Computed values

When Si–N bond cleavage by aqueous HF2⁻ in the silicon nitride cluster model Si(NH2)2(OH)-NHSiH3 (no extra explicit H2O, [etchant] = 1 M, associative mechanism) is calculated with DLPNO-CCSD(T)/CBS//B3LYP-D4 plus ωB97M-V/SMD solvation (remark: this method missed its lab check; with so few waters the separated reactants lie too high, so the etchant seems too reactive), the Gibbs energy of the reactant complex relative to the separated reactants (25 °C) is 6.6 kJ/mol, the Gibbs energy of the first transition state relative to the separated reactants (Si-F forms, 25 °C) is 64.8 kJ/mol, the Gibbs energy of the first intermediate relative to the separated reactants (adduct, 25 °C) is -18.0 kJ/mol, the Gibbs energy of the second transition state relative to the separated reactants (H transfer, 25 °C) is 51.1 kJ/mol, the Gibbs energy of the second intermediate relative to the separated reactants (adduct, 25 °C) is 15.1 kJ/mol and the Gibbs energy of the product complex relative to the separated reactants (25 °C) is -41.9 kJ/mol.

We ran ωB97M-V/C-PCM//B3LYP-D4 on the aqueous cleavage of the W-O bond of WO2(OH)-OWO2OH (a cluster model of WO3) by water (3 further explicit waters, in pure water, hydrolysis) (remark: this method missed its lab check; includes the metal's uptake of water; the metal may hold too few waters; forms with a further bridge, which can be much lower, were left out) and found that its Gibbs energy of the reactant complex relative to the separated reactants (25 °C) is -79.2 kJ/mol, its Gibbs energy of the transition state relative to the separated reactants (W-O breaks, 25 °C) is -43.6 kJ/mol and its Gibbs energy of the product complex relative to the separated reactants (25 °C) is -44.9 kJ/mol.

When the aqueous cleavage of the Si-O bond of Si(OH)3-OPO(OH)2 (a cluster model of phosphosilicate glass) by OH⁻ with N(CH3)4⁺ (1 M pre-complexed etchant, +3 explicit H2O, associative route) is calculated with ωB97M-V/SMD//B3LYP-D4 (remark: this method missed its lab check), the Gibbs energy of the reactant complex relative to the separated reactants (25 °C) is -103.3 kJ/mol, the Gibbs energy of the first transition state relative to the separated reactants (Si-O forms and H transfer, 25 °C) is -52.4 kJ/mol, the Gibbs energy of the intermediate relative to the separated reactants (adduct, 25 °C) is -63.5 kJ/mol, the Gibbs energy of the second transition state relative to the separated reactants (Si-O breaks, 25 °C) is -55.1 kJ/mol and the Gibbs energy of the product complex relative to the separated reactants (25 °C) is -98.2 kJ/mol.

We ran PBE0-D3(BJ)/SMD//B3LYP-D4 on hydrolysis of the Zn–S bond in the ZnS cluster model Zn(OH)(H2O)2-SH by H2O in aqueous solution (hydrolytic cleavage in neat water with 3 additional explicit waters) (remark: this method missed its lab check; includes the metal's uptake of water; the metal may hold too few waters) and found that its Gibbs energy of the reactant complex relative to the separated reactants (25 °C) is -17.9 kJ/mol, its Gibbs energy of the transition state relative to the separated reactants (Zn-O forms and Zn-S breaks, 25 °C) is 46.4 kJ/mol and its Gibbs energy of the product complex relative to the separated reactants (25 °C) is 51.8 kJ/mol.

We ran r2SCAN-D4/SMD//B3LYP-D4 on the hydrolysis of the Si–F bond in Si(SiH3)3–F (a cluster model of halogen-etched silicon) in aqueous solution (no additional explicit waters, 1 M etchant, direct pathway without adduct formation) (remark: this method missed its lab check) and found that its Gibbs energy of the reactant complex relative to the separated reactants (25 °C) is 15.6 kJ/mol, its Gibbs energy of the transition state relative to the separated reactants (Si-O forms, Si-F breaks and H transfer, 25 °C) is 126.6 kJ/mol and its Gibbs energy of the product complex relative to the separated reactants (25 °C) is 33.6 kJ/mol.

When the Si-Si bond-breaking attack of NH2O⁻(aq) on the SiH2(OH)-SiH3 cluster model of silicon (1 M etchant, 3 more waters treated explicitly, associative channel) is calculated with LC-ωPBE-D3(BJ)/SMD//B3LYP-D4 (remark: this method missed its lab check), the Gibbs energy of the reactant complex relative to the separated reactants (25 °C) is -13.6 kJ/mol, the Gibbs energy of the first transition state relative to the separated reactants (Si-O forms, 25 °C) is 14.5 kJ/mol, the Gibbs energy of the first intermediate relative to the separated reactants (adduct, 25 °C) is -9.1 kJ/mol, the Gibbs energy of the second transition state relative to the separated reactants (Si-Si breaks, 25 °C) is 30.8 kJ/mol, the Gibbs energy of the second intermediate relative to the separated reactants (with the bond broken and a new group on the center, 25 °C) is 9.3 kJ/mol and the Gibbs energy of the third transition state relative to the separated reactants (H transfer, 25 °C) is 11.6 kJ/mol.

When the silicon nitride wet-etch step in which H2O cleaves the Si-N bond of the model cluster SiF3-NHSiH3 in aqueous solution (1 extra explicit H2O, pure water with no added etchant, stepwise via adduct) is calculated with ωB97M-V/SMD//B3LYP-D4 (remark: this method missed its lab check), the Gibbs energy of the reactant complex relative to the separated reactants (25 °C) is 17.9 kJ/mol, the Gibbs energy of the first transition state relative to the separated reactants (Si-O forms, 25 °C) is 20.1 kJ/mol, the Gibbs energy of the first intermediate relative to the separated reactants (adduct, 25 °C) is 12.0 kJ/mol, the Gibbs energy of the second transition state relative to the separated reactants (2 H transfers, 25 °C) is 56.9 kJ/mol, the Gibbs energy of the second intermediate relative to the separated reactants (adduct, 25 °C) is -19.8 kJ/mol and the Gibbs energy of the product complex relative to the separated reactants (25 °C) is -42.9 kJ/mol.

We ran r2SCAN-D4/SMD//B3LYP-D4 on Sc–N bond cleavage in Sc(OH)F(H2O)-NHSc(OH)2(H2O) (a cluster model of ScN) by HCl in aqueous solution (microsolvated by 3 additional H2O, c(preassociated etchant) = 1 mol/L, entering ligand first adds to the metal center) (remark: this method missed its lab check; includes the metal's uptake of water; the metal may hold too few waters; forms with a further bridge, which can be much lower, were left out) and found that its Gibbs energy of the reactant complex relative to the separated reactants (25 °C) is -119.7 kJ/mol, its Gibbs energy of the first transition state relative to the separated reactants (Sc-Cl forms, 25 °C) is -85.9 kJ/mol, its Gibbs energy of the intermediate relative to the separated reactants (with the bond whole and a new group other than water on the metal, 25 °C) is -123.8 kJ/mol, its Gibbs energy of the second transition state relative to the separated reactants (Sc-N breaks and H transfer, 25 °C) is -79.3 kJ/mol and its Gibbs energy of the product complex relative to the separated reactants (25 °C) is -181.2 kJ/mol.

We ran r2SCAN-D4/SMD//B3LYP-D4 on Cd–Te bond cleavage in Cd(OH)(H2O)2-TeH (a cluster model of CdTe) by H3PO4 in aqueous solution (3 extra explicit H2O, [etchant] = 1 M, incoming ligand coordinates to the metal first) (remark: this method missed its lab check; a structure keeps a stray imaginary mode; includes the metal's uptake of water; the metal may hold too few waters) and found that its Gibbs energy of the reactant complex relative to the separated reactants (25 °C) is -55.1 kJ/mol, its Gibbs energy of the first transition state relative to the separated reactants (Cd-O forms, 25 °C) is -44.4 kJ/mol, its Gibbs energy of the intermediate relative to the separated reactants (with the bond whole and a new group other than water on the metal, 25 °C) is -66.4 kJ/mol, its Gibbs energy of the second transition state relative to the separated reactants (Cd-O forms and Cd-Te breaks, 25 °C) is -7.1 kJ/mol and its Gibbs energy of the product complex relative to the separated reactants (25 °C) is -11.3 kJ/mol.

When the SiH2(GeH3)-H + ClO⁻ reaction (Si-H oxidation in water, cluster model of SiGe) (stepwise oxidation mechanism, 3 additional explicit waters, etchant concentration 1 mol/L) is calculated with ωB97M-V/C-PCM//B3LYP-D4 (remark: this method missed its lab check), the Gibbs energy of the reactant complex relative to the separated reactants (25 °C) is 40.0 kJ/mol, the Gibbs energy of the first transition state relative to the separated reactants (Si-O forms, 25 °C) is 38.7 kJ/mol, the Gibbs energy of the intermediate relative to the separated reactants (adduct, 25 °C) is 37.9 kJ/mol, the Gibbs energy of the second transition state relative to the separated reactants (H-O forms, Si-H breaks and O-Cl breaks, 25 °C) is 88.7 kJ/mol and the Gibbs energy of the product complex relative to the separated reactants (25 °C) is -376.8 kJ/mol.

We ran LC-ωPBE-D3(BJ)/SMD//B3LYP-D4 on the HF-assisted oxidation by H2O2 in water of the Si-Ge bond in a Si(GeH3)2(OH)-GeH3 cluster representing SiGe (3 extra waters included explicitly, relative to the preassociated etchant at 1 M, multistep oxidation path) (remark: this method missed its lab check) and found that its Gibbs energy of the reactant complex relative to the separated reactants (25 °C) is 17.8 kJ/mol, its Gibbs energy of the first transition state relative to the separated reactants (Si-O forms and 2 H transfers, 25 °C) is 74.8 kJ/mol, its Gibbs energy of the intermediate relative to the separated reactants (adduct, 25 °C) is 40.9 kJ/mol and its Gibbs energy of the product complex relative to the separated reactants (25 °C) is -433.7 kJ/mol.

When Si–O bond cleavage in Si(OSiH3)(OH)2-OSiH3 (a cluster model of SiO2) by OH⁻ in aqueous solution (1 M etchant, 4 more waters treated explicitly, associative channel) is calculated with r2SCAN-D4/SMD//B3LYP-D4 (remark: this method missed its lab check), the Gibbs energy of the reactant complex relative to the separated reactants (25 °C) is -26.9 kJ/mol, the Gibbs energy of the first transition state relative to the separated reactants (Si-O forms and H transfer, 25 °C) is 39.0 kJ/mol, the Gibbs energy of the intermediate relative to the separated reactants (adduct, 25 °C) is 0.0 kJ/mol, the Gibbs energy of the second transition state relative to the separated reactants (Si-O breaks, 25 °C) is 20.5 kJ/mol and the Gibbs energy of the product complex relative to the separated reactants (25 °C) is -26.2 kJ/mol.

When the aqueous cleavage of the Si-H bond of SiH(SiH3)2-H (a cluster model of silicon) by HF (1 further explicit water, etchant at 1 mol/L, direct path with no adduct) is calculated with ωB97M-V/C-PCM//B3LYP-D4 (remark: this method missed its lab check), the Gibbs energy of the reactant complex relative to the separated reactants (25 °C) is 33.5 kJ/mol, the Gibbs energy of the transition state relative to the separated reactants (Si-F forms, Si-H breaks and H transfer, 25 °C) is 163.9 kJ/mol and the Gibbs energy of the product complex relative to the separated reactants (25 °C) is -38.8 kJ/mol.

We ran r2SCAN-D4/SMD//B3LYP-D4 on aqueous Ge–N bond cleavage by HF and H3O⁺ in the GeF3-NHGe(OH)3 cluster model of an oxidized germanium nitride surface (1 M pre-complexed etchant, +3 explicit H2O, associative route) (remark: this method missed its lab check) and found that its Gibbs energy of the reactant complex relative to the separated reactants (25 °C) is 29.7 kJ/mol, its Gibbs energy of the first intermediate relative to the separated reactants (adduct, 25 °C) is -4.3 kJ/mol, its Gibbs energy of the second transition state relative to the separated reactants (3 H transfers, 25 °C) is -0.2 kJ/mol, its Gibbs energy of the second intermediate relative to the separated reactants (adduct, 25 °C) is -27.4 kJ/mol, its Gibbs energy of the third transition state relative to the separated reactants (Ge-F forms and 2 H transfers, 25 °C) is -15.5 kJ/mol and its Gibbs energy of the third intermediate relative to the separated reactants (adduct, 25 °C) is -69.8 kJ/mol.

We ran ωB97M-V/SMD//B3LYP-D4 on Si–O bond cleavage at SiF2-O in the SiF2O(SiH2O) ring (a cluster model of strained SiO2) by H3PO4 in aqueous solution (1 M etchant, 3 more waters treated explicitly, associative channel) (remark: this method missed its lab check) and found that its Gibbs energy of the reactant complex relative to the separated reactants (25 °C) is 22.3 kJ/mol, its Gibbs energy of the first intermediate relative to the separated reactants (adduct, 25 °C) is -9.4 kJ/mol, its Gibbs energy of the second transition state relative to the separated reactants (2 H transfers, 25 °C) is -3.4 kJ/mol, its Gibbs energy of the second intermediate relative to the separated reactants (adduct, 25 °C) is -25.2 kJ/mol, its Gibbs energy of the third transition state relative to the separated reactants (Si-O forms and H transfer, 25 °C) is 17.1 kJ/mol and its Gibbs energy of the third intermediate relative to the separated reactants (adduct, 25 °C) is -17.0 kJ/mol.

We ran r2SCAN-D4/SMD//B3LYP-D4 on the aqueous cleavage of the Si-O bond of SiF-O at a corner of the cube Si8O12, whose other corners bear H (a cluster model of SiO2) by HF with H3O⁺ (1 M pre-complexed etchant, +3 explicit H2O, associative route) (remark: this method missed its lab check) and found that its Gibbs energy of the reactant complex relative to the separated reactants (25 °C) is 32.5 kJ/mol, its Gibbs energy of the first transition state relative to the separated reactants (Si-F forms and H transfer, 25 °C) is 75.3 kJ/mol, its Gibbs energy of the intermediate relative to the separated reactants (adduct, 25 °C) is 65.2 kJ/mol, its Gibbs energy of the second transition state relative to the separated reactants (Si-O breaks and H transfer, 25 °C) is 63.6 kJ/mol and its Gibbs energy of the product complex relative to the separated reactants (25 °C) is 24.0 kJ/mol.

When the aqueous cleavage of the Si-O bond of SiH2(SiH3)-OH (a cluster model of silicon) by OH⁻ (1 M etchant, 3 more waters treated explicitly, associative channel) is calculated with LC-ωPBE-D3(BJ)/SMD//B3LYP-D4 (remark: this method missed its lab check), the Gibbs energy of the reactant complex relative to the separated reactants (25 °C) is -4.1 kJ/mol, the Gibbs energy of the first transition state relative to the separated reactants (Si-O forms, 25 °C) is 47.5 kJ/mol, the Gibbs energy of the intermediate relative to the separated reactants (adduct, 25 °C) is 18.0 kJ/mol, the Gibbs energy of the second transition state relative to the separated reactants (Si-O breaks, 25 °C) is 42.6 kJ/mol and the Gibbs energy of the product complex relative to the separated reactants (25 °C) is -10.2 kJ/mol.

We ran LC-ωPBE-D3(BJ)/SMD//B3LYP-D4 on Si(OH)3–NHBH2 + H2O (aqueous Si–N cleavage assisted by H3PO4, SiBN cluster model) (direct reaction in 1 M etchant without forming an adduct, 3 extra explicit solvent waters) (remark: this method missed its lab check) and found that its Gibbs energy of the reactant complex relative to the separated reactants (25 °C) is 16.4 kJ/mol.

When the aqueous oxidation of the Si-H bond of SiF3-H by H2SO5 (3 further explicit waters, etchant at 1 mol/L, its parts already together, multistep oxidation) is calculated with ωB97M-V/SMD//B3LYP-D4 (remark: this method missed its lab check), the Gibbs energy of the reactant complex relative to the separated reactants (25 °C) is 28.8 kJ/mol, the Gibbs energy of the first transition state relative to the separated reactants (Si-O forms and H transfer, 25 °C) is 55.2 kJ/mol, the Gibbs energy of the intermediate relative to the separated reactants (adduct, 25 °C) is 47.0 kJ/mol, the Gibbs energy of the second transition state relative to the separated reactants (H-O forms, Si-H breaks, O-O breaks and H transfer, 25 °C) is 103.5 kJ/mol and the Gibbs energy of the product complex relative to the separated reactants (25 °C) is -430.9 kJ/mol.

We ran LC-ωPBE-D3(BJ)/SMD//B3LYP-D4 on the aqueous cleavage of the Si-O bond of SiF-O at a corner of the cube Si8O12, whose other corners bear H (a cluster model of SiO2) by HF (1 M etchant, 3 more waters treated explicitly, associative channel) (remark: this method missed its lab check) and found that its Gibbs energy of the reactant complex relative to the separated reactants (25 °C) is 31.6 kJ/mol, its Gibbs energy of the first transition state relative to the separated reactants (Si-F forms and 2 H transfers, 25 °C) is 65.7 kJ/mol, its Gibbs energy of the first intermediate relative to the separated reactants (adduct, 25 °C) is 42.0 kJ/mol, its Gibbs energy of the second transition state relative to the separated reactants (H transfer, 25 °C) is 52.9 kJ/mol, its Gibbs energy of the second intermediate relative to the separated reactants (adduct, 25 °C) is 54.7 kJ/mol and its Gibbs energy of the third transition state relative to the separated reactants (Si-O breaks, 25 °C) is 57.6 kJ/mol.

When the aqueous cleavage of the Si-Sb bond of Si(OH)3-SbH2 (a cluster model of antimony-doped silicon) by F⁻ (1 M etchant, 3 more waters treated explicitly, associative channel) is calculated with PBE0-D3(BJ)/SMD//B3LYP-D4 (remark: this method missed its lab check), the Gibbs energy of the reactant complex relative to the separated reactants (25 °C) is 14.2 kJ/mol, the Gibbs energy of the first transition state relative to the separated reactants (Si-F forms, 25 °C) is 44.5 kJ/mol, the Gibbs energy of the first intermediate relative to the separated reactants (adduct, 25 °C) is 19.2 kJ/mol, the Gibbs energy of the second intermediate relative to the separated reactants (with the bond broken and a new group on the center, 25 °C) is -17.3 kJ/mol, the Gibbs energy of the third transition state relative to the separated reactants (H transfer, 25 °C) is 7.4 kJ/mol and the Gibbs energy of the product complex relative to the separated reactants (25 °C) is -48.5 kJ/mol.

We ran ωB97M-V/C-PCM//B3LYP-D4 on aqueous oxidation of an edge Si(OH)2-Si linkage in an H-terminated 10-atom Si cluster that represents the (100) surface, by H2O2 in the presence of the F⁻ ion (3 extra waters included explicitly, relative to the preassociated etchant at 1 M, multistep oxidation path) (remark: this method missed its lab check) and found that its Gibbs energy of the reactant complex relative to the separated reactants (25 °C) is 0.8 kJ/mol, its Gibbs energy of the first transition state relative to the separated reactants (Si-F forms, 25 °C) is 34.4 kJ/mol, its Gibbs energy of the first intermediate relative to the separated reactants (adduct, 25 °C) is 12.6 kJ/mol, its Gibbs energy of the second transition state relative to the separated reactants (Si-Si breaks, 25 °C) is 15.3 kJ/mol, its Gibbs energy of the second intermediate relative to the separated reactants (with the bond broken and a new group on the center, 25 °C) is -1.1 kJ/mol and its Gibbs energy of the third transition state relative to the separated reactants (Si-O forms, O-O breaks and 2 H transfers, 25 °C) is 57.1 kJ/mol.

When the reaction of NH2OH, via its O atom, with the ZrO2 cluster model Zr(OH)3-OZr(OH)3 that breaks the Zr–O bond in aqueous solution (3 extra explicit H2O, [etchant] = 1 M, incoming ligand coordinates to the metal first) is calculated with ωB97M-V/SMD//B3LYP-D4 (remark: this method missed its lab check; includes the metal's uptake of water; the metal may hold too few waters; forms with a further bridge, which can be much lower, were left out), the Gibbs energy of the reactant complex relative to the separated reactants (25 °C) is -51.8 kJ/mol, the Gibbs energy of the intermediate relative to the separated reactants (with the bond whole and a new group other than water on the metal, 25 °C) is -97.9 kJ/mol, the Gibbs energy of the second transition state relative to the separated reactants (Zr-O breaks, 25 °C) is -44.0 kJ/mol and the Gibbs energy of the product complex relative to the separated reactants (25 °C) is -71.5 kJ/mol.

We ran ωB97M-V/SMD//B3LYP-D4 on the aqueous cleavage of the Si-O bond of Si(CH3)2-O in the ring Si(CH3)2O(SiH2O)2 (a cluster model of a low-k organosilicate) by H3PO4 (3 further explicit waters, etchant at 1 mol/L, direct path with no adduct) (remark: this method missed its lab check) and found that its Gibbs energy of the reactant complex relative to the separated reactants (25 °C) is 29.6 kJ/mol, its Gibbs energy of the transition state relative to the separated reactants (Si-O forms, Si-O breaks and 3 H transfers, 25 °C) is 98.5 kJ/mol and its Gibbs energy of the product complex relative to the separated reactants (25 °C) is 7.5 kJ/mol.